First-principles data

r2SCAN predicts that Ni at the Σ5 (001) twist GB in fcc Cu (solute concentration at the boundary of 1 atom/0.64 nm²) (remark: this method missed its lab check) has an E_seg at the most favorable segregation site, relative to a substitutional site in bulk Cu (negative if bound) of 0.01 eV.